* HfS₂:Ta (space group P-3m1) with Ta substituting 11.1% of Hf, [Ta_Hf] = 1.7×10²¹ cm⁻³, bulk layered material, ordered neutral dopants, lattice constants fixed at pristine r2SCAN+rVV10 values, SOC neglected: LAK on r²SCAN+rVV10 geometries (remark: not checked against measurements; the mass is rough, as the band is strongly mixed) band velocity renormalization v/v_undoped at the Fermi surface (corrected for Brillouin-zone folding) 0.99
* loss of one N atom from adsorbed N₂O to the Mo(110) surface, leaving NO* and N*, at an oxygen precoverage of 10.7 atoms per nm², simulation cell of 1.12 nm² in the surface plane: harmonic transition-state theory on optB88-vdW//rev-vdW-DF2 (remark: the same calculation in rev-vdW-DF2 missed its lab check on clean surfaces' barriers; the layer rearranges into a higher form than its reference, and a lower one may exist; the layer has a lower arrangement that the search missed; the barrier may be far too high, as the path may not begin at the reactant's lowest pose; the barrier may be far too high, as the top wasn't joined to the reactant; no saddle, as the path falls straight to the products) log10 kb (s⁻¹ per site, unit coverages) at 300 °C -12.0
* CuInP₂Se₆ monolayer isostructural with monolayer CuInP₂S₆, εxx = εyy = -1%, relaxed from a polar configuration, dipole along +z: r2SCAN (remark: not checked against measurements) unit cell length a 6.383 angstrom, distance between the top and bottom atomic planes 3.53 angstrom, OOP 2D polarization (positive when pointing up) 3.43 pC/m, electrostatic potential step ΔV (upper minus lower vacuum) 0.387 V, average in-plane 2D stress (tensile positive) -0.90 N/m
* 2H-molybdenum(IV) selenide [P6₃/mmc, no. 194], gold replacing molybdenum (Au_Mo): DD-RSH-CAM 300 K emission peak width (FWHM) for capture of a CBM electron by the 0 charge state 0.22 eV
* Ga_Si near the Si₄O₅N₂/Si(001) interface, 1.6 Å from interface 2 in a-Si₄O₅N₂, coordinated by 1 N and 3 O: HISS (remark: one site in one model; shallow levels aren't counted) stable defect charge state q from VBM to CBM of Si -1 e
* an extra Ca atom in phosphosilicate glass with one P to eight Si, Fermi level at mid-gap: DD-PBE0 on r²SCAN geometries (remark: not checked against measurements; the glass is a bond-switching model; no lower charge was tried) most stable charge state 2 e
* surface reaction Hf(N(CH₃)₂)3(ads) → Hf(N(CH₃)₂)2(ads) + N(CH₃)₂(ads) on HfN(100) with mixed Hf/N termination: harmonic transition-state theory on rev-vdW-DF2 (remark: this method missed its lab check on barriers) decadic logarithm of the forward rate coefficient in s⁻¹ at 200 °C 2.1, decadic logarithm of the forward rate coefficient in s⁻¹ at 300 °C 4.1, decadic logarithm of the forward rate coefficient in s⁻¹ at 400 °C 5.4, log10 kb (s⁻¹ per site, unit coverages) at 300 °C 3.9
* the reactant complex of the gas-phase insertion SnCl2 + SiHCl → Sn(SiHCl2)Cl, singlet: PBE0-D3(BJ)//ωB97X-D3(BJ) (remark: not checked against measurements) ΔH(298 K) relative to separated reactants -126.1 kJ mol⁻¹
* InN (P63mc) with Ge on 2.78% of the In sites (8.9×10²⁰ cm⁻³), periodic array of neutral dopants, at the undoped r2SCAN lattice, no spin-orbit coupling: LAK on r²SCAN geometries (remark: not checked against measurements) height of the Fermi level above the conduction band bottom 1.523 eV
* attack of the HO₂⁻ anion on the Si-N bond of the silicon nitride model cluster Si(NHSiH₃)(NH₂)₂-NH₂ in aqueous solution, cleaving it with the O-O bond of the anion preserved, 3 additional explicit water molecules, 1 M etchant, associative mechanism: ωB97M-V/SMD//B3LYP-D4 (remark: this method missed its lab check) ΔGRC relative to isolated reactants (T = 25 °C) 20.0 kJ mol⁻¹, free energy of the Si–O bond-forming transition state TS1 relative to the isolated reactants at 25 °C 38.9 kJ mol⁻¹, free energy of intermediate 1 (adduct) at 25 °C with respect to the separated reactants 35.2 kJ mol⁻¹, TS2 free energy referenced to the free reactants (H-transfer step, T = 25 °C) 37.5 kJ mol⁻¹, relative Gibbs energy of the adduct INT2 (25 °C, separated reactants as zero) 10.5 kJ mol⁻¹, ΔG(TS3, Si–N cleavage) vs. separated reactants at 25 °C 10.7 kJ mol⁻¹
* interstitial hydrogen in amorphous indium zinc oxide (In:Zn = 1:2), averaged across samples, EF at the CBM, relative to half the H₂ energy: DD-PBE0 (remark: a learned potential made the glass; the activation energy is too high, to judge by measurements) E_f + Em (lowest formation energy, long-range migration barrier), q = +1 0.27 eV
* V-substituted anatase TiO₂ with 4 of the Ti atoms replaced and 1 removed in every 16 formula units, lowest-energy configuration found, zero stress, space group C2, axes of the ideal anatase cell with a ≤ b: r²SCAN+rVV10 (remark: not checked against measurements; includes local shifts around the defects) polar displacement parallel to a averaged over titanium sites 0.008 angstrom, average polar shift of Ti in the b direction 0.008 angstrom, average Ti polar off-centering along c 0.000 angstrom